Q: What does DFT (r2SCAN) give for an O atom (bonded to 2 In, 1 Ga and 1 Zn; 3.83 Å from the defect) at an O vacancy holding one H (charge +1; as H on metal; the missing O was bonded to 3 In; nearest metals In at 2.1 Å, In at 2.1 Å, In at 2.1 Å, Ga at 3.5 Å and In at 3.8 Å) in a-InGaZnO (In:Ga:Zn = 3:1:1) (remark: such values missed their lab check; a learned potential made the glass)?
A: The ¹⁷O QCC (C_Q) is 2.59 MHz and the EFG tensor asymmetry is 0.60.

Q: What does r2SCAN with semicore states give for an O atom (bonded to 4 Zn at 1.96 to 2.05 Å) in a-InZnO (In:Zn = 1:2) (defect-free, quenched sample 1) (remark: such values missed their lab check; a learned potential made the glass)?
A: The ¹⁷O QCC (C_Q) is 1.93 MHz.

Q: What does DFT (r2SCAN) give for an O atom (bonded to 2 In and 2 Ga; 3.01 Å from the defect) at an O vacancy (charge +2; the missing O was bonded to 1 In and 2 Ga; nearest metals Ga at 1.8 Å, Ga at 2.2 Å, In at 2.7 Å, Ga at 3.5 Å and Ga at 3.5 Å) in a-InGaO (In:Ga = 1:2) (remark: such values missed their lab check; a learned potential made the glass; includes a lasting rearrangement of the glass)?
A: The ¹⁷O QCC (C_Q) is -3.40 MHz and the EFG tensor asymmetry is 0.86.

Q: What does LAK on r2SCAN geometries give for an O atom (bonded to 2 Ga and 1 Zn; 3.70 Å from the defect) at interstitial H (charge -1; as a hydroxyl; nearest metals Ga at 2.2 Å, In at 2.5 Å, Zn at 2.6 Å, Ga at 2.7 Å and Ga at 2.8 Å) in amorphous InGaZnO4 (cooled at 3 K/ps) (remark: such values missed their lab check; a learned potential made the glass; it may ionize in a larger cell; metals trap two of the electrons, and in HSE06 such forms are almost never as stable as charge +1; includes a lasting rearrangement of the glass)?
A: The ¹⁷O QCC (C_Q) is 4.36 MHz.

Task: estimate the HSE06 on r2SCAN geometries result for an O atom (bonded to 3 In and 1 Zn; 2.85 Å from the defect) at an O vacancy (charge 0; the missing O was bonded to 1 In and 3 Zn; nearest metals In at 1.5 Å, Zn at 1.7 Å, Zn at 2.4 Å, Zn at 2.4 Å and In at 3.4 Å) in a-InZnO (In:Zn = 1:1) (remark: such values missed their lab check; a learned potential made the glass).
Answer: ¹⁷O QCC (C_Q) 2.01 MHz

Q: What does LAK on r2SCAN geometries give for an O atom (bonded to 1 In, 1 Ga and 2 Zn at 1.91 to 2.25 Å) in a-InGaZnO (In:Ga:Zn = 4:2:3) (defect-free, quenched sample 6) (remark: such values missed their lab check; a learned potential made the glass)?
A: The ¹⁷O QCC (C_Q) is -2.58 MHz.

Q: What does r2SCAN with semicore states give for an O atom (bonded to 4 Zn at 1.91 to 1.99 Å) in a-InGaZnO (In:Ga:Zn = 1:3:6) (defect-free, quenched sample 1) (remark: such values missed their lab check; a learned potential made the glass)?
A: The ¹⁷O QCC (C_Q) is 2.74 MHz.

Task: estimate the HSE06 on r2SCAN geometries result for an O atom (bonded to 3 Ga at 1.85 to 1.92 Å) in a-InGaZnO (In:Ga:Zn = 1:4:1) (defect-free, quenched sample 2) (remark: such values missed their lab check; a learned potential made the glass).
Answer: ¹⁷O QCC (C_Q) 4.12 MHz

Task: estimate the DFT (r2SCAN) result for an O atom (bonded to 1 In and 2 Ga; to 2 In and 2 Ga without the defect; 2.85 Å from the defect) at interstitial H (charge -1; as H on metal; nearest metals Ga at 1.5 Å, In at 2.3 Å, In at 2.5 Å, In at 3.3 Å and Ga at 3.4 Å) in amorphous In-Ga oxide (In:Ga = 3:1) (remark: such values missed their lab check; a learned potential made the glass; usually not the lowest form at this charge; includes a lasting rearrangement of the glass).
Answer: ¹⁷O QCC (C_Q) 4.61 MHz and EFG tensor asymmetry 0.49

Task: estimate the HSE06 on r2SCAN geometries result for an O atom (bonded to 2 Ga and 1 Zn at 1.81 to 2.02 Å) in a-InGaZnO (In:Ga:Zn = 1:3:2) (defect-free, quenched sample 4) (remark: such values missed their lab check; a learned potential made the glass).
Answer: ¹⁷O QCC (C_Q) 5.80 MHz

Task: estimate the DFT (r2SCAN) result for an O atom (bonded to 3 In; 3.46 Å from the defect) at an O vacancy (charge 0; the missing O was bonded to 1 In, 2 Ga and 1 Zn; nearest metals Ga at 1.6 Å, In at 1.7 Å, Ga at 2.1 Å, Zn at 2.5 Å and Zn at 3.6 Å) in a-InGaZnO (In:Ga:Zn = 1:2:1) (remark: such values missed their lab check; a learned potential made the glass).
Answer: ¹⁷O QCC (C_Q) 5.91 MHz and EFG tensor asymmetry 0.17

Task: estimate the HSE06 on r2SCAN geometries result for an O atom (bonded to 2 In and 2 Zn; 3.53 Å from the defect) at an O vacancy (charge 0; the missing O was bonded to 1 In and 3 Zn; nearest metals In at 1.7 Å, Zn at 1.8 Å, Zn at 1.9 Å, Zn at 2.3 Å and Zn at 3.4 Å) in a-InZnO (In:Zn = 1:3) (remark: such values missed their lab check; a learned potential made the glass).
Answer: ¹⁷O QCC (C_Q) 2.90 MHz

Task: estimate the HSE06 on r2SCAN geometries result for an O atom (neighbours In at 2.02 Å (which has 6 O), In at 2.04 Å (5 O), In at 2.18 Å (6 O); 3.59 Å from the defect) at interstitial H (charge -1; as H on metal; nearest metals In at 1.8 Å, In at 2.2 Å, In at 2.8 Å, In at 3.4 Å and In at 3.5 Å) in glassy In₂O₃ (remark: such values missed their lab check; a learned potential made the glass; usually not the lowest form at this charge).
Answer: ¹⁷O QCC (C_Q) 4.22 MHz and EFG tensor asymmetry 0.50

Task: estimate the HSE06 on r2SCAN geometries result for an O atom (bonded to 2 In and 1 Ga; 3.08 Å from the defect) at an O vacancy holding one H (charge +1; as H on metal; the missing O was bonded to 2 In and 1 Ga; nearest metals In at 1.8 Å, In at 2.0 Å, Ga at 2.8 Å, In at 3.6 Å and Ga at 3.7 Å) in amorphous In-Ga oxide (In:Ga = 1:1) (remark: such values missed their lab check; a learned potential made the glass; includes a lasting rearrangement of the glass).
Answer: ¹⁷O QCC (C_Q) 4.32 MHz

Task: estimate the r2SCAN with semicore states result for an O atom (bonded to 2 In and 2 Zn at 1.95 to 2.40 Å) in a-InGaZnO (In:Ga:Zn = 1:1:4) (defect-free, quenched sample 3) (remark: such values missed their lab check; a learned potential made the glass).
Answer: ¹⁷O QCC (C_Q) -3.24 MHz

Task: estimate the LAK on r2SCAN geometries result for an O atom (bonded to 1 Ga and 3 Zn; 3.56 Å from the defect) at interstitial H (charge -1; as H on metal; nearest metals Zn at 1.6 Å, Zn at 2.7 Å, Zn at 2.8 Å, Zn at 3.0 Å and Zn at 3.2 Å) in a-GaZnO (Ga:Zn = 1:5) (remark: such values missed their lab check; a learned potential made the glass; usually not the lowest form at this charge; includes a lasting rearrangement of the glass).
Answer: ¹⁷O QCC (C_Q) -2.50 MHz

Task: estimate the LAK on r2SCAN geometries result for an O atom (bonded to 3 Ga; 3.03 Å from the defect) at an O vacancy (charge +2; the missing O was bonded to 4 Ga; nearest metals Ga at 1.9 Å, Ga at 2.1 Å, Ga at 2.2 Å, Ga at 2.4 Å and Ga at 3.6 Å) in a-GaZnO (Ga:Zn = 5:1) (remark: such values missed their lab check; a learned potential made the glass).
Answer: ¹⁷O QCC (C_Q) 5.25 MHz

Q: What does HSE06 on r2SCAN geometries give for an O atom (bonded to 1 Ga and 2 Zn at 1.84 to 1.89 Å) in amorphous In-Ga-Zn oxide (In:Ga:Zn = 2:1:1) (defect-free, quenched sample 6) (remark: such values missed their lab check; a learned potential made the glass)?
A: The ¹⁷O QCC (C_Q) is 5.80 MHz.

Task: estimate the DFT (r2SCAN) result for an O atom (bonded to 1 In and 2 Zn; to 2 In and 2 Zn without the defect; 3.23 Å from the defect) at interstitial H (charge -1; as a hydroxyl; nearest metals Zn at 2.7 Å, In at 2.8 Å, In at 2.8 Å, In at 2.8 Å and Zn at 2.9 Å) in amorphous In-Ga-Zn oxide (In:Ga:Zn = 5:1:3) (remark: such values missed their lab check; a learned potential made the glass; it may ionize in a larger cell; metals trap two of the electrons, and in HSE06 such forms are almost never as stable as charge +1; includes a lasting rearrangement of the glass; the sign means little, as η is near 1).
Answer: ¹⁷O QCC (C_Q) 4.03 MHz and EFG tensor asymmetry 0.93

Q: What does LAK on r2SCAN geometries give for an O atom (bonded to 2 Ga and 1 Zn; 3.41 Å from the defect) at an O vacancy (charge +2; the missing O was bonded to 1 In, 2 Ga and 1 Zn; nearest metals Ga at 1.9 Å, Ga at 2.2 Å, Zn at 2.3 Å, In at 2.7 Å and Ga at 3.0 Å) in a-InGaZnO (In:Ga:Zn = 2:3:1) (remark: such values missed their lab check; a learned potential made the glass)?
A: The ¹⁷O QCC (C_Q) is 4.19 MHz.

Task: estimate the HSE06 on r2SCAN geometries result for an O atom (bonded to 3 In and 1 Zn; 2.93 Å from the defect) at interstitial H (charge -1; as H on metal; nearest metals Zn at 1.7 Å, Zn at 1.8 Å, In at 2.6 Å, In at 2.9 Å and Ga at 3.0 Å) in a-InGaZnO (In:Ga:Zn = 5:1:6) (remark: such values missed their lab check; a learned potential made the glass; usually not the lowest form at this charge).
Answer: ¹⁷O QCC (C_Q) 4.47 MHz

Task: estimate the HSE06 on r2SCAN geometries result for an O atom (bonded to 2 In and 2 Zn; 3.06 Å from the defect) at an O vacancy (charge 0; the missing O was bonded to 2 In and 2 Zn; nearest metals In at 1.7 Å, Zn at 2.2 Å, In at 2.4 Å, Zn at 2.6 Å and Zn at 3.3 Å) in a-InZnO (In:Zn = 2:1) (remark: such values missed their lab check; a learned potential made the glass).
Answer: ¹⁷O QCC (C_Q) 2.58 MHz

Task: estimate the LAK on r2SCAN geometries result for an O atom (of a hydroxyl; neighbours Ga at 1.88 Å (which has 4 O), Zn at 1.99 Å (3 O); H at 0.983 Å; 0.98 Å from the defect) at an O vacancy holding two H (charge +2; as one H on metal and a hydroxyl; the missing O was bonded to 2 In and 2 Zn; nearest metals Zn at 1.8 Å, In at 2.1 Å, In at 2.4 Å, Zn at 3.0 Å and Ga at 3.4 Å) in a-InGaZnO (In:Ga:Zn = 1:1:2) (remark: such values missed their lab check; a learned potential made the glass; the sign means little, as η is near 1).
Answer: ¹⁷O QCC (C_Q) -5.43 MHz and EFG tensor asymmetry 0.98

Task: estimate the HSE06 on r2SCAN geometries result for an O atom (bonded to 1 Ga and 3 Zn at 1.91 to 2.02 Å) in amorphous In-Ga-Zn oxide (In:Ga:Zn = 3:1:2) (defect-free, quenched sample 1) (remark: such values missed their lab check; a learned potential made the glass).
Answer: ¹⁷O QCC (C_Q) -2.09 MHz

Q: What does HSE06 on r2SCAN geometries give for an O atom (bonded to 3 Ga; 2.58 Å from the defect) at an O vacancy (charge 0; the missing O was bonded to 1 Ga and 2 Zn; nearest metals Ga at 1.5 Å, Zn at 1.6 Å, Zn at 2.0 Å, Ga at 3.1 Å and Zn at 3.6 Å) in a-GaZnO (Ga:Zn = 1:2) (remark: such values missed their lab check; a learned potential made the glass)?
A: The ¹⁷O QCC (C_Q) is 4.66 MHz.

Q: What does LAK on r2SCAN geometries give for an O atom (bonded to 1 In and 3 Zn; 3.98 Å from the defect) at interstitial H (charge +1; as a hydroxyl; nearest metals Zn at 2.5 Å, Zn at 2.6 Å, In at 2.8 Å, Zn at 2.9 Å and Zn at 3.0 Å) in a-InGaZnO (In:Ga:Zn = 2:1:2) (remark: such values missed their lab check; a learned potential made the glass)?
A: The ¹⁷O QCC (C_Q) is -2.73 MHz.

Task: estimate the r2SCAN with semicore states result for an O atom (bonded to 4 In at 2.13 to 2.37 Å) in a-InGaZnO (In:Ga:Zn = 4:1:1) (defect-free, quenched sample 2) (remark: such values missed their lab check; a learned potential made the glass).
Answer: ¹⁷O QCC (C_Q) -2.57 MHz

Q: What does LAK on r2SCAN geometries give for an O atom (bonded to 2 Ga and 1 Zn; 2.99 Å from the defect) at interstitial H (charge -1; as a hydroxyl; nearest metals Ga at 2.6 Å, In at 2.6 Å, Ga at 2.6 Å, In at 2.7 Å and Ga at 3.1 Å) in a-InGaZnO (In:Ga:Zn = 2:2:1) (remark: such values missed their lab check; a learned potential made the glass; it may ionize in a larger cell; metals trap two of the electrons, and in HSE06 such forms are almost never as stable as charge +1)?
A: The ¹⁷O QCC (C_Q) is 5.50 MHz.

Q: What does DFT (r2SCAN) give for an O atom (of a hydroxyl; neighbours Zn at 1.95 Å (which has 4 O), Zn at 2.04 Å (2 O), Zn at 2.08 Å (5 O); H at 0.995 Å; 0.99 Å from the defect) at interstitial H (charge -1; as a hydroxyl; nearest metals Zn at 2.4 Å, Zn at 2.5 Å, Zn at 2.6 Å, Zn at 2.8 Å and Ga at 2.8 Å) in a-GaZnO (Ga:Zn = 2:1) (remark: such values missed their lab check; a learned potential made the glass; metals trap two of the electrons, and in HSE06 such forms are almost never as stable as charge +1; includes a lasting rearrangement of the glass)?
A: The ¹⁷O QCC (C_Q) is -4.23 MHz and the EFG tensor asymmetry is 0.15.